According to r2SCAN+rVV10, Pd incorporated on the Mo sublattice in 2H-MoSe2 (P63/mmc) (remark: the spin is unsure) has a no. of unpaired e⁻ (charge -1) of 1 and a μ_Pd in the PAW sphere at defect charge state q = -1 of 0.05 μB.
At the r2SCAN level, the Ca-vacancy pair (Ca_{Al}–V_{Al}) in α-Al2O3 (R-3c) (minimum-energy configuration at every charge state) (remark: not checked against measurements) shows a lowest principal elastic dipole moment at charge -2 and EF = Ev (positive sign: defect expands the lattice) of 18.2 eV, a median eigenvalue of Pij for q = -2 and EF = Ev (positive = lattice expansion) of 23.5 eV and a largest elastic dipole eigenvalue at charge -2, Fermi energy at the valence-band maximum (positive if the lattice expands) of 36.5 eV.
At the r2SCAN ΔSCF level, Re incorporated on the Ga sublattice in monoclinic Ga2O3 (charge +4, on the Ga site with 4 O at 1.84 to 1.87 Å, atom: Ga with 6 O at 1.90 to 2.33 Å, 3.7 Å from the defect) (remark: such values missed their lab check, which had only other elements) shows a Ga 2p core-level shift relative to the same site in the perfect crystal of 1.44 eV, a Ga 2p XPS chemical shift vs. the mean of all gallium sites in the defect-free crystal of 1.40 eV, an initial-state contribution to the Ga 2p core-level shift relative to the same site in the perfect crystal of 1.49 eV and a core-hole screening component of the gallium 2p XPS chemical shift vs. the same crystallographic site in the defect-free crystal of -0.05 eV.
At the HSE06 on r2SCAN+rVV10 geometries level, tetragonal (P42/nmc) ZrO2 with Ga on 6.25% of the cation sites and compensating vacancies on 1.56% of the O sites (clamped to the polar phase's (001) plane at -3% biaxial strain, in its own lowest orientation, one quasi-random Zr30Ga2O63 cell) (remark: not checked against measurements) shows a highest occupied electronic level measured from that of the polar Pca2_1 film, with energies lined up at the anions of -0.17 eV and a CBM relative to the polar Pca21 film's CBM, anion-aligned of -0.04 eV.
At the HSE06-D3(BJ)//r2SCAN+rVV10 level, the etch step (*Ge)GeF3 + Br(g) → *Ge• + GeBrF3(g) (Br• breaking the last Ge-Ge back bond; once the site has reacted with 2 F2) on Ge(110), with one F on each top Ge atom (1.36 nm² cell) (remark: this method missed its lab check on barriers; other bonds change too; semilocal DFT tends to lower or remove radicals' barriers) shows an Ea,rev (from the adsorbed products) of 2.39 eV and an overall activation barrier including product desorption (maximum energy increase from any state to a subsequent one) of 0.50 eV.
At the RPBE level, H diffusion along the fcc Ir Σ3[1-10](112) STGB (remark: the same calculation in r2SCAN missed its lab check) shows an Arrhenius activation energy for diffusion along [1-10], including any point-defect formation term of 0.10 eV, an Arrhenius activation energy for diffusion along [11-1], including any point-defect formation term of 0.73 eV, an activation energy difference relative to bulk diffusion, along the easiest direction of -0.21 eV and a segregation-corrected activation energy difference, Qgb + E_seg − Q_bulk (easiest direction) of -0.82 eV.
According to PBEsol on HSE06 geometries, the B-Ti pair (B_{Mg}–Ti_{Mg}) in MgO (charge +1, spin 1, about C1 symmetry, nucleus: O with 1 B at 1.39 Å, 3 Mg at 2.11 to 2.26 Å and 1 Ti at 2.25 Å, 2.25 Å from the atom with the most spin) has a ¹⁷O hyperfine coupling (Axx + Ayy + Azz)/3 of -13.0 MHz, a ¹⁷O dipolar hyperfine coupling T (A∥ = a_iso + 2T) of 0.71 MHz, a CQ(¹⁷O) of -3.34 MHz and an atomic spin population (Voronoi partitioning) of 0.058 electrons.
According to optB88-vdW on rev-vdW-DF2 geometries, an ordered monolayer of the alkyne C8H6 (R-C≡CH → RCC* + ½ H2, R = phenyl) on clean Co(0001) single-crystal surface (areal density 3.81 nm⁻², 2-molecule supercell) (remark: not checked against measurements; noisy by about 0.05 eV) has a surface work function prior to functionalisation of 5.24 eV.
At the HSE06 ΔSCF on r2SCAN+rVV10 geometries level, a surface Cl atom (bonded to Al of the adsorbate; 2.4 Å above the adsorbate-free surface's top heavy atom) beside reacted AlMe2(OiPr) (split into C4H10AlClO (with Cl from the slab, with no bond to the surface) and CH3 (on Ge)) on Si0.5Ge0.5(100)-(2×1) slab whose dimer atoms each carry one Cl (surface concentration Γ = 0.82 nm⁻²) (remark: its lab check passed, but had no case like this; one random arrangement of the alloy; other products may be lower) shows a Cl 2p3/2 core-level binding energy (CLBE, from the surface's pre-adsorption vacuum level, aligned to one measured peak) of 204.44 eV.
According to r2SCAN+rVV10//rev-vdW-DF2, the reaction TiI4* + SiI3* → TiI3* + SiI4* on Si-terminated TiSi(210) (axes b < c < a) (remark: the same calculation in rev-vdW-DF2 missed its lab check; an adsorbate has partly split; further bonds break past the saddle) has a ΔE‡ from the separately adsorbed reactants of 0.45 eV.
According to rev-vdW-DF2, SiCl2I2 adsorbed on Ni/Si-terminated NiSi(010) (axes b < a < c) has a shortest adsorbate-to-substrate I–Ni bond distance of 2.64 Å, a shortest adsorbate-to-substrate I–Si bond distance of 2.88 Å, a Cl-Si bond length of the adsorbed species of 2.06 Å and a d_max(Si-I) within the adsorbate of 2.60 Å.
At the LAK on r2SCAN geometries level, an O atom (bonded to 1 In and 2 Ga at 1.85 to 2.00 Å) in In-Ga-Zn oxide (amorphous, 1:4:1 metal atomic ratio) (melt-quench model no. 3, without defects) (remark: such values missed their lab check; a learned potential made the glass) shows a C_Q(¹⁷O) of 5.38 MHz.